{"compound": "Ge2VF8", "space_group": "C2/m", "system": "neutral vacant F site (Va_F) (next to 1 Ge and 1 V), 33-atom cell", "method": "DD-RSH-CAM", "calculated occupied-unoccupied gap [eV]": 3.094, "net spin magnetisation per cell [μB]": 4, "max. atomic spin moment m_s [μB]": 1.619}
{"compound": "MgCN2", "space_group": "R-3m", "system": "Co substituting for Mg, 1 in 16", "method": "r²SCAN", "remark": "doubtful: two programs disagree under PBEsol", "calculated occupied-unoccupied gap [eV]": 1.764}
{"compound": "Ga7P3Sb4", "space_group": "Cm", "system": "neutral vacant Ga site (VGa) (site 7 of 7), 42-atom cell", "method": "SG4", "calculated occupied-unoccupied gap [eV]": 0.000}
{"compound": "YScO2", "space_group": "R-3m", "system": "neutral O interstitial, 28-atom cell", "method": "HSE06", "calculated occupied-unoccupied gap [eV]": 0.000}
{"compound": "Pb7SSe4Te2", "space_group": "I4mm", "system": "neutral vacant Se site (VSe) (site 4 of 4), 28-atom cell", "method": "AM05", "calculated occupied-unoccupied gap [eV]": 0.097}
{"compound": "K2BaThS4", "space_group": "P2/m", "system": "Cl atom occupying a S lattice site (ClS) (next to 2 Ba, 3 K and 1 Th), 1 in 16", "method": "DD-r2SCANH", "calculated occupied-unoccupied gap [eV]": 0.000}
{"compound": "GeBi4Se7", "space_group": "P-3m1", "system": "Pb atom occupying a Bi lattice site (PbBi) (site 2 of 2), 1 in 12", "method": "rev-vdW-DF2", "calculated occupied-unoccupied gap [eV]": 0.000}
{"compound": "TiAl2Cl8", "space_group": "C2/c", "system": "neutral vacant Al site (VAl), 44-atom cell", "method": "DD-PBE0", "calculated occupied-unoccupied gap [eV]": 2.577, "net spin magnetisation per cell [μB]": 5, "max. atomic spin moment m_s [μB]": 1.648}
{"compound": "Bi3PS3", "space_group": "P21/m", "system": "Sb atom occupying a S lattice site (SbS) (site 2 of 3), 1 in 12", "method": "HSE06", "calculated occupied-unoccupied gap [eV]": 0.000}
{"compound": "LiSn2BiSe4", "space_group": "P2/m", "method": "HSE06", "calculated occupied-unoccupied gap [eV]": 0.000}
{"compound": "CaCuAs", "space_group": "P31m", "system": "neutral Cu antisite on the As site (CuAs) (next to 3 Ca and 6 Cu), 27-atom cell", "method": "OFR2", "calculated occupied-unoccupied gap [eV]": 0.000}
{"compound": "Si6Ge5Sn", "space_group": "Pm", "system": "neutral Li interstitial, 24-atom cell", "method": "GFN1-xTB (tight binding)", "calculated occupied-unoccupied gap [eV]": 0.000}
{"compound": "CdHgSSe", "space_group": "Cm", "system": "Bi atom occupying a S lattice site (BiS) (site 1 of 4), 1 in 8", "method": "HSE06", "calculated occupied-unoccupied gap [eV]": 0.000, "net spin magnetisation per cell [μB]": 1, "max. atomic spin moment m_s [μB]": 0.285}
{"compound": "In3GaP2As2", "space_group": "P-4m2", "system": "neutral vacant P site (VP) (next to 2 Ga and 2 In), 32-atom cell", "method": "PBEsol", "calculated occupied-unoccupied gap [eV]": 0.000}
{"compound": "WMo3Se2Te6", "space_group": "Cm", "system": "neutral vacant Se site (VSe) (site 1 of 2), 24-atom cell", "method": "HISS+SOC", "calculated occupied-unoccupied gap [eV]": 0.107}
{"compound": "In6P2As3Sb", "space_group": "P1", "system": "neutral In vacancy (site 3 of 6), 24-atom cell", "method": "HSE06", "calculated occupied-unoccupied gap [eV]": 0.000}
{"compound": "SiC", "space_group": "P3m1", "system": "O atom occupying a C lattice site (OC) (site 1 of 5), 1 in 35", "method": "SG4", "remark": "doubtful", "calculated occupied-unoccupied gap [eV]": 0.173}
{"compound": "NiZrF6", "space_group": "R-3", "method": "HLE16", "calculated occupied-unoccupied gap [eV]": 1.712}
{"compound": "BeY3CrS7", "space_group": "P63", "system": "Br atom occupying a S lattice site (BrS) (site 2 of 3), 1 in 14", "method": "HSE06", "remark": "not the ground state", "calculated occupied-unoccupied gap [eV]": 1.689, "net spin magnetisation per cell [μB]": 7, "max. atomic spin moment m_s [μB]": 3.499}
{"compound": "Cu2ZnSnS4", "space_group": "I-4", "system": "Ti substituting for Zn, 1 in 5", "method": "vdW-DF3-opt1", "calculated occupied-unoccupied gap [eV]": 0.036}
{"compound": "Ga6Al2N5P3", "space_group": "Pm", "method": "PBEsol", "calculated occupied-unoccupied gap [eV]": 0.000}
{"compound": "NiTeO4", "space_group": "Imma", "system": "neutral Li interstitial defect (Li_i), 24-atom cell", "method": "PBEsol", "remark": "not the ground state; doubtful: the moment doesn't fit the electron count, so bands are partly filled on this k-mesh", "calculated occupied-unoccupied gap [eV]": 0.000}
{"compound": "Ge7C", "space_group": "Imm2", "system": "Mn atom occupying a Ge lattice site (MnGe) (site 5 of 7), 1 in 28", "method": "HSE06", "remark": "doubtful: the moment doesn't fit the electron count, so bands are partly filled on this k-mesh", "calculated occupied-unoccupied gap [eV]": 0.000, "net spin magnetisation per cell [μB]": 3.5, "max. atomic spin moment m_s [μB]": 3.527}
{"compound": "Al5P2Sb3", "space_group": "R3m", "system": "neutral vacant P site (VP) (site 2 of 2), 70-atom cell", "method": "PBEsol", "calculated occupied-unoccupied gap [eV]": 0.000}
{"compound": "tetragonal zircon BiVO4", "space_group": "I41/amd", "system": "Er atom occupying a Bi lattice site (Er_Bi), 1 in 6", "method": "r²SCAN", "calculated occupied-unoccupied gap [eV]": 0.000}
{"compound": "beta-PbO2", "space_group": "P42/mnm", "method": "BEEF-vdW", "calculated occupied-unoccupied gap [eV]": 0.000}
{"compound": "In5GaAs3Sb3", "space_group": "P3m1", "system": "neutral vacant In site (VIn) (site 1 of 5), 36-atom cell", "method": "r²SCAN", "calculated occupied-unoccupied gap [eV]": 0.000}
{"compound": "In7AlP7As", "space_group": "Pm", "system": "neutral P vacancy (site 3 of 7), 32-atom cell", "method": "r²SCAN", "calculated occupied-unoccupied gap [eV]": 0.000}
{"compound": "2H-BaNiO3", "space_group": "P63/mmc", "system": "Br atom occupying an O lattice site (BrO), 5.56% Br", "method": "GW (G0W0 from r2SCAN)", "calculated occupied-unoccupied gap [eV]": 0.876}
{"compound": "Ag2In2SeTe3", "space_group": "C2", "system": "I atom occupying a Te lattice site (ITe) (site 1 of 2), 16.7% I", "method": "PBEsol", "calculated occupied-unoccupied gap [eV]": 0.000}
{"compound": "wolframite-type ScTaO4", "system": "Pt atom occupying a Sc lattice site (PtSc), 25% Pt", "method": "r²SCAN", "calculated occupied-unoccupied gap [eV]": 0.223}
{"compound": "α-Zn3V2O8", "system": "Te atom occupying a Zn lattice site (Te_Zn) (site 1 of 2), 1 in 6", "method": "DD-RSH-CAM", "calculated occupied-unoccupied gap [eV]": 2.985, "net spin magnetisation per cell [μB]": 2, "max. atomic spin moment m_s [μB]": 0.829}